Calculated properties

Calculations on CaUSi4 (I-4m2, no. 119) (superlattice, 1/1 stacking) with PBEsol yield a net magnetic moment μ of 0.34 μ_B/atom.